DFT results

compound & system & functional & result \\
\hline
adsorbed MoCl$_{5}$ on Mo(110) with preadsorbed Zn at 14.3 atoms/nm² & 1.12 nm² cell & rev-vdW-DF2 & total net Bader charge summed over the adsorbate atoms -1.30 e; adsorption-induced work function change 1.07 eV; highest adsorbate normal-mode frequency (harmonic approximation) 360 cm⁻¹ \\
the second transition state in the aqueous cleavage of the Si-O bond of Si(OSiH3)2(CH3)-OSiH3 (a cluster model of a low-k organosilicate) by water (helped by NH3) & 3 further explicit waters, etchant at 1 mol/L, associative path; at this point: Si-O breaks & ωB97M-V/SMD//B3LYP-D4 & bond order (Wiberg) of the Si–O linkage to the departing fragment 0.22; IAO charge on the central Si atom 1.77 e; IAO atomic charge on the departing O atom -1.02 e \\